formula  space group  case  theory  remark  result
BaMgAl  I4/mmm  +2% uniaxial strain along [110]  HSEsol  -  volume 31.5 Å³ per atom
Hg5Se2Te4Zn  P3m1  -  PET-OMAD-S (machine-learned potential)  -  wavenumber of the lowest-lying optical phonon at the Brillouin zone centre (negative if imaginary) 13.21 cm^-1
NPTi2  P63/mmc  -  PET-OMat-S (machine-learned potential)  -  volume 12.3 Å³ per atom
MgPb4Se5  R3m  -  B3LYP+SOC  -  volume 38.1 Å³ per atom
NbRuAs  F-43m  -  LDA  -  wavenumber of the lowest-lying optical phonon at the Brillouin zone centre (negative if imaginary) 206.1 cm^-1
Pt3Se4S4  R3  -  HSE06  -  formation energy per atom -0.15 eV atom⁻¹
Al2MoPt  P4/mmm  -3% biaxial strain in the (001) plane, other dimensions held  PBEsol  -  electronic density of states near the Fermi level (within about 0.2 eV) 0.652 states/eV per atom; average Fermi velocity 3.684 10⁵ m/s; energy relative to the unstrained structure 36.67 meV atom⁻¹; average in-plane stress (tensile positive) -14.53 GPa
Ba2CaO3  C2/c  +1.2% shear strain between [001] and [010]  PET-OMAD-S+D3(BJ) (machine-learned potential)  -  energy relative to the unstrained structure 0.219 meV atom⁻¹; shear stress component 0.311 GPa
AsCa2Ge4P3  Pm  +6.75% shear strain between [010] and [001]  SOGGA  -  electronic density of states near the Fermi level (within about 0.2 eV) 0.102 states/eV per atom
Ca3Ge4Sr  Cm  -1% uniaxial strain along [100]  PBEsol  -  volume 24.9 Å³ per atom
PtScZn  Cmcm  -  vdW-DF2  -  volume 18.6 Å³ per atom
C6Y  R-3m  on the lattice of CaC6  HSE06  -  electronic density of states near the Fermi level (within about 0.2 eV) 0.192 states/eV per atom
Al4AsSb3  Pmm2  -  r2SCAN+D4  -  volume 27.4 Å³ per atom
C3Ca3Se  Cmmm  +1.5% uniaxial strain along [010]  PBEsol  without LO-TO splitting  highest optical phonon frequency at Γ 1654 cm^-1
BiI2O2Y  P4mm  +3% biaxial strain in the (001) plane  HSE06+D3(BJ)  without LO-TO splitting  highest optical phonon frequency at Γ 462 cm^-1
H2NiTi2  I4/mmm  -  PBEsol  -  electronic density of states near the Fermi level (within about 0.2 eV) 0.896 states/eV per atom
Ca4MgS2Te3  Imm2  -  HSE06  -  theoretical density 3.796 g/cm³; mean distance to the closest neighbouring atom 2.905 Å; cell length a 4.203 Å; lattice parameter b 6.168 Å; lattice constant c 21.31 Å; mean interatomic distance between sulfur and its 6 nearest neighbouring atoms 2.947 Å
Heusler Co2MnSi  Fm-3m  +1% biaxial strain in the (001) plane, other dimensions held  r2SCAN  -  mean distance to the closest neighbouring atom 2.434 Å; shortest Mn nearest-neighbour distance 2.434 Å; maximum first-shell bond length around manganese 2.434 Å
LaPbO2Br  I4mm  +2% biaxial strain in the (001) plane, other dimensions held  r2SCAN  -  energy relative to the unstrained structure 7.644 meV atom⁻¹; average in-plane stress (tensile positive) 2.623 GPa
BaCoLaO4  I4mm  -  MACE-MPA-0 (machine-learned potential)  -  Hill-averaged shear modulus G_H 40.05 GPa; E_VRH 104.2 GPa; C11 126.8 GPa; C12 73.81 GPa; C13 64.26 GPa; C33 124.7 GPa
CuPd3  P63/mmc  -  PET-MAD-S 1.6 (machine-learned potential)  -  compression modulus 170 GPa
La2MgY  P4mm  -  LDA  -  formation energy per atom -0.03 eV atom⁻¹
Co3InN  Pm-3m  -  LDA  -  electronic density of states near the Fermi level (within about 0.2 eV) 0.792 states/eV per atom; spin polarization near the Fermi level -29.85 %; maximum site-projected spin moment 0.778 μ_B
HfInZr  P4/nmm  -1.2% biaxial strain in the (110) plane  PBEsol  -  electronic density of states near the Fermi level (within about 0.2 eV) 0.900 states/eV per atom; energy relative to the unstrained structure 4.830 meV atom⁻¹; average in-plane stress (tensile positive) -2.994 GPa
AlCOY  P63mc  -  HSE06  -  calculated direct gap E_g,dir 3.131 eV; hole effective mass (harmonic mean over directions) 0.600 mₑ; Hill-averaged shear modulus G_H 110.0 GPa; E_VRH 269.9 GPa; C11 310.2 GPa; C12 81.10 GPa
AgCoIrNi  Pmm2  -  LDA  -  magnetic moment per atom 0.63 μB/atom
CuPt2Ru3Sc3Zr3  Imm2  -  HSE12s  -  electronic density of states near the Fermi level (within about 0.4 eV) 0.372 states/eV per atom; mixing enthalpy with respect to F-43m ScZrRuPt and F-43m ScZrRuCu -30.35 meV atom⁻¹
AgZnGaSe3  Cm  -  OFR2  -  volume 23.6 Å³ per atom
MgS6SeZn6  R3m  -  PBEsol  -  Hill-averaged shear modulus G_H 29.03 GPa; E_VRH 76.88 GPa; C11 121.3 GPa; C12 51.97 GPa; C13 43.92 GPa
Al3Ir5  Cmmm  on the lattice of Pt5Al3  optB86b-vdW  -  calculated energy gap 0.00 eV
CaGePtSi2  I4mm  -  HSE06  -  formation energy per atom -0.65 eV atom⁻¹
AgI6K2La  P-3m1  -  r2SCAN  -  hole effective mass (harmonic mean over directions) 1.303 mₑ